Simulation summary

| compound | case | functional | result |
|---|---|---|---|
| monoclinic gallium sesquioxide | gallium-site hafnium next to a gallium vacancy, charge 0, spin 1, on the Ga site with 4 O at a mean 1.84 Å and the Ga site with 4 O at a mean 1.84 Å, about C2h symmetry | PBEsol on HSE06 geometries | net spin on all the Ga atoms -0.03 electrons; net spin on all the Hf atoms 0.00 electrons; net spin on all the O atoms 2.03 electrons |
| wurtzite gallium mononitride | gallium-site silicon next to the nitrogen self-interstitial, charge +1, spin 1/2, about Cs symmetry | HSE06 | net spin on all the Ga atoms 0.02 electrons; net spin on all the N atoms 0.95 electrons; net spin on all the Si atoms 0.03 electrons |